First-principles data

Within optB86b-vdW, a 5-layer stack of WSe2 in AbA BcB AbA BaB AcA stacking (sites lettered from the bottom, anions in capitals) (remark: not checked against measurements) is found to have a VBM energy with the top-side vacuum level set to zero of -5.084 eV and an EC − E_vac,top of -4.013 eV.

ML NbOBr2 (structure type: NbOI2) (at +4% strain along the metal-oxygen chain axis with the other axis held, relaxed from a polar start) was studied in PBEsol with spin-orbit coupling (remark: not checked against measurements), where its valence band maximum relative to the vacuum above (at 0.17 of the way from X to S) equals -5.609 eV and its conduction band edge at Y with respect to the vacuum level above the slab equals -4.488 eV.

Within rev-vdW-DF2 with spin-orbit coupling, monolayer SnSe2 on monolayer HfSe2 (parallel, AbC BcA stacking) (sites lettered from the bottom, anions in capitals, strained to a common lattice) (remark: not checked against measurements) is found to have a valence band maximum at the Γ point with respect to the top-surface vacuum level of -5.699 eV, a VBM weight on layer 1 from the bottom of 97 %, a VBM weight on layer 2 from the bottom of 3 %, a M-point conduction-band minimum (CBM) measured from the upper-surface vacuum level of -5.456 eV, a CBM weight on layer 1 from the bottom of 28 % and a CBM weight on layer 2 from the bottom of 72 %.

Within rev-vdW-DF2, a 5-layer stack of BN in Ab Ca Bc Ca Ac stacking (sites lettered from the bottom, anions in capitals) (remark: not checked against measurements) is found to have a VBM energy with the top-side vacuum level set to zero of -5.950 eV and an EC − E_vac,top of -1.764 eV.

a 5-layer stack of WS2 in AbA BcB AbA BcB CbC stacking (sites lettered from the bottom, anions in capitals) was studied in LDA (remark: not checked against measurements), where its VBM energy with the top-side vacuum level set to zero equals -5.309 eV and its EC − E_vac,top equals -4.351 eV.

AbA-BcB-AbA-BaB-AcA-stacked 5-layer MoS2 (sites lettered from the bottom, anions in capitals) was studied in LDA (remark: not checked against measurements), where its VBM energy with the top-side vacuum level set to zero equals -5.475 eV and its EC − E_vac,top equals -4.675 eV.

a parallel bilayer of H-MoTe2 in AbA BcB stacking (at +2% biaxial strain, sites lettered from the bottom, anions in capitals) was studied in optB86b-vdW (remark: not checked against measurements), where its VBM energy with the top-side vacuum level set to zero equals -4.913 eV and its EC − E_vac,top equals -4.200 eV.

Within LDA, a stack of MoS2, MoS2 and WS2 (bottom to top) in AbA BcB AbA stacking (sites lettered from the bottom, anions in capitals, strained to a common lattice) (remark: not checked against measurements) is found to have a VBM energy with the top-side vacuum level set to zero of -5.372 eV and an EC − E_vac,top of -4.392 eV.

Within rev-vdW-DF2 with spin-orbit coupling, the polar AbA BcB configuration of parallel bilayer MoSe2 (under a vertical pressure of 1 GPa, sites lettered from the bottom, anions in capitals) (remark: not checked against measurements) is found to have a valence band maximum at the Γ point with respect to the top-surface vacuum level of -5.281 eV, a VBM weight on layer 1 from the bottom of 47 %, a VBM weight on layer 2 from the bottom of 53 %, an EC − E_vac,top at 0.56 of the Γ→K path of -4.217 eV, a CBM weight on layer 1 from the bottom of 60 % and a CBM weight on layer 2 from the bottom of 40 %.

a bilayer of α-In2Se3-type In2S3 (fourfold side down) on α-In2Se3-type In2S3 (fourfold side up) in AcBbA BaAcB stacking (sites lettered from the bottom, anions in capitals) was studied in r2SCAN+rVV10 (remark: not checked against measurements; a layer's own planes slip at some shifts, so it may keep its form only by symmetry), where its Ev relative to the top-surface vacuum level (maximum at k = 0.25 × ΓM from Γ) equals -7.408 eV, its VBM weight on layer 1 from the bottom equals 50 %, its VBM weight on layer 2 from the bottom equals 50 %, its EC(Γ) − E_vac,top equals -6.003 eV, its CBM weight on layer 1 from the bottom equals 50 % and its CBM weight on layer 2 from the bottom equals 50 %.

Within LDA, a 5-layer stack of InSe in AbbA CaaC AbbA CaaC AbbA stacking (sites lettered from the bottom, anions in capitals) (remark: not checked against measurements) is found to have a VBM energy with the top-side vacuum level set to zero of -5.498 eV and an EC − E_vac,top of -4.903 eV.

a 3-layer stack of MoSi2N4 in AbBcBbA BcCaCcB CaAbAaC stacking (sites lettered from the bottom, anions in capitals) was studied in optB86b-vdW (remark: not checked against measurements), where its VBM energy with the top-side vacuum level set to zero equals -5.253 eV and its EC − E_vac,top equals -3.790 eV.

Within rev-vdW-DF2, bilayer α-In2Se3 with AbBcA BaCcB stacking (tetrahedral sides facing away from each other) (at -1% biaxial strain, sites lettered from the bottom, anions in capitals) (remark: not checked against measurements; a layer's own planes slip at some shifts, so it may keep its form only by symmetry) is found to have a VBM energy with the top-side vacuum level set to zero of -5.173 eV and an EC − E_vac,top of -4.662 eV.

a bilayer of WSSe (Se-W-S from the bottom) on MoSSe (Se-Mo-S from the bottom) in AbA BcB stacking (sites lettered from the bottom, anions in capitals, strained to a common lattice) was studied in r2SCAN+rVV10 (remark: not checked against measurements), where its valence band maximum at the Γ point with respect to the top-surface vacuum level equals -5.926 eV, its VBM weight on layer 1 from the bottom equals 13 %, its VBM weight on layer 2 from the bottom equals 87 %, its conduction band edge at K with respect to the vacuum level above the slab equals -5.228 eV, its CBM weight on layer 1 from the bottom equals 100 % and its CBM weight on layer 2 from the bottom equals 0.00 %.

an antiparallel bilayer of SnSe2 in AbC AcB stacking (under a vertical pressure of 2 GPa, sites lettered from the bottom, anions in capitals) was studied in rev-vdW-DF2 with spin-orbit coupling (remark: not checked against measurements), where its vacuum-aligned VBM (upper-side vacuum as zero, at 0.39 of the Γ-to-K path) equals -5.989 eV, its VBM weight on layer 1 from the bottom equals 51 %, its VBM weight on layer 2 from the bottom equals 49 %, its M-point conduction-band minimum (CBM) measured from the upper-surface vacuum level equals -5.490 eV, its CBM weight on layer 1 from the bottom equals 32 % and its CBM weight on layer 2 from the bottom equals 68 %.

an antiparallel bilayer of PtSe2 in AbC AcB stacking (at -4% biaxial strain, sites lettered from the bottom, anions in capitals) was studied in rev-vdW-DF2 (remark: not checked against measurements), where its VBM energy with the top-side vacuum level set to zero equals -5.293 eV and its EC − E_vac,top equals -4.686 eV.